Computed values

## a Zn vacancy near the interface of amorphous Al2O3 on ZnO(11-20), 2.3 Å into the ZnO from interface 1
r²SCAN results
remark: one site in one model; a metastable level in HSE06; the same calculation in HSE06 missed its lab check
(+1/0) charge transition level above the VBM of ZnO: 0.06 eV
(0/-1) charge transition level above the VBM of ZnO: 0.24 eV